Formula; Symmetry; Functional; Adsorption energy of OH less that of OOH by r2SCAN [eV]
CaPd4Au3; Pmma; r2SCAN; -3.41